- interstitial H in amorphous In-Ga-Zn oxide (In:Ga:Zn = 3:2:1), mean over sites: HISS (remark: a learned potential made the glass; not checked against measurements; leaves out levels buried in the valence band, so may be too shallow; some of its traps are shallow in r2SCAN, and may ionise in a larger cell) filled Kohn-Sham defect level relative to the conduction band minimum (charge -1, as a hydroxyl beside two trapped electrons) -1.14 eV
- O vacancy filled by one H in amorphous In-Ga-Zn oxide, In:Ga:Zn atomic ratio 1:1:4, averaged over sites: DD-PBE0 (remark: a learned potential made the glass; not checked against measurements; leaves out levels buried in the valence band, so may be too shallow; some of its traps are shallow in r2SCAN, and may ionise in a larger cell) E_KS − E_CBM for the filled defect level, q = -1 -1.56 eV